Calculated properties

Formula & Space group & Theory & Result \\
\hline
Tl2TcClF5 & I4mm & DFT-r2SCAN & occupation n_3p per Cl atom 5.3; VBM-referenced center of mass of the occupied Cl 3p partial DOS -2.45 eV; occupation n_2p per F atom 5.5; VBM-referenced center of mass of the occupied F 2p partial DOS -4.02 eV \\
BaHg2ZnF8 & P2/m & DFT-r2SCAN & shortest Zn–F bond length 2.03 angstrom; shortest Hg–F bond length 2.24 angstrom; shortest Ba–F bond length 2.59 angstrom \\
Pd5CdP & P4/mmm & DFT-r2SCAN & enthalpy of formation -0.5 eV atom⁻¹ \\
C7H7Cl5Ru & P-1 & r2SCAN+rVV10 & m* of holes at 17° from the a-axis 5.4 m0; effective mass of holes at an angle of 11° to [10−1] 8.4 m0 \\
Au3Ge4 & C2/m & DFT-r2SCAN & modulus of rigidity 21.3 GPa; tensile modulus 59.4 GPa; Poisson's ratio ν 0.39; density ρ 10.4 g/cm3; K 91.0 GPa; universal anisotropy factor AU 0.62 \\
Sc4RuGa & P4/mmm & DFT-r2SCAN & shortest Sc–Ru bond length 2.76 angstrom; shortest Sc–Ga bond length 2.91 angstrom \\
tetragonal yttrium oxychloride & P4/nmm & r2SCAN shifted to the HSE06 gap & absorption threshold for vertical transitions at α = 1 μm⁻¹ 6.93 eV; calculated absorption onset energy minus bandgap 0.43 eV; absorption threshold for vertical transitions at α = 10 μm⁻¹ 7.19 eV; absorption coefficient at 589 nm from direct transitions 0.00 per μm; ideal PCE at 0.5 μm absorber thickness (direct transitions only) 0.0 % \\
2H-VTe2 & P63/mmc & r2SCAN+rVV10 & C11 84.7 GPa; C12 31.0 GPa; C13 31.0 GPa; C33 30.4 GPa; C44 15.8 GPa \\